Simulation summary

When the reaction H2O + Al(OH)2(NHAlCl2(H2O))(H2O) → Al(OH)2(NH2)(H2O) + AlCl2(OH)(H2O) in water (pure water as a continuum only, non-dissociated solutes at 1 mol/L) is calculated with LC-ωPBE-D3(BJ)/SMD//B3LYP-D4 (remark: checked against only a few measurements), the Gibbs energy of reaction at 25 °C is -22.8 kJ/mol. We ran ωB97M-V/SMD//B3LYP-D4 on the reaction of HOCl with SiH2(OH)(PH2) in water to give HCl and SiH2(OH)(OPH2) (pure water as a continuum only, non-dissociated solutes at 1 mol/L) (remark: checked against only a few measurements) and found that its Gibbs energy of reaction at 25 °C is -314.1 kJ/mol and its electronic energy of reaction is -318.5 kJ/mol.